Computed values

monoclinic hafnium oxide, defect pair of substitutional silicon on the hafnium site and a vacancy on the hafnium sublattice, charge -3, spin 1/2, about C1 symmetry, nucleus: Hf with 7 O at 2.03 to 2.23 Å, 2.11 Å from the atom with the most spin | DD-PBE0 on HSE06 geometries (remark: the isotropic part lacks core polarization) | ¹⁷⁷Hf isotropic hyperfine parameter a_iso -25.1 MHz | ¹⁷⁷Hf anisotropic hyperfine parameter b (A∥ = a + 2b) -0.58 MHz
HfZrO4 in Pc, Ti on Hf's site, polar orthorhombic phase, Hf and Zr in alternate (001) planes, charge +2, spin 1, about C1 symmetry, nucleus: Hf with 7 O at 2.11 to 2.22 Å, 3.28 Å from the atom with the most spin | PBEsol on HSE06 geometries (remark: hardly checked against measurements for such a metal; a lower, rearranged state exists; the isotropic part lacks core polarization) | ¹⁷⁷Hf isotropic hyperfine parameter a_iso -6.27 MHz | ¹⁷⁷Hf anisotropic hyperfine parameter b (A∥ = a + 2b) -0.24 MHz